Calculations on PdPt₂Sc₄Zn [R3̄m] with PBEsol with spin–orbit coupling yield a plasma energy (a) of 4.1 eV and a plasma energy (c) of 3.7 eV. Calculations on L12 InPt₃ [Pm3̄m] with PBEsol with spin–orbit coupling yield an electron phonon coupling lambda of 0.37, a three lowest branches share of lambda of 42 %, a superconducting temperature of 0.12 K, a superconducting temperature anisotropic of 0.13 K, a superconducting temperature by McMillan's formula of 0.13 K and a superconducting temperature by Allen and Dynes formula of 0.13 K. With r2SCAN+rVV10 and HSE06, we obtain for EuIBr [Pnma] an electronic permittivity of 4.37, an ionic permittivity of 5.80, a refractive index of 2.09, a birefringence of 0.005, a reflectance below the gap of 0.125 and an electronic polarisability of 12.1 Å³ per formula unit. Calculations on SrAuF4 [I4/mcm] with r2SCAN yield a rms displacement along one axis at 298 K (Sr) of 0.095 Å, a rms displacement along one axis at 298 K (Au) of 0.093 Å and a rms displacement along one axis at 298 K (F) of 0.125 Å.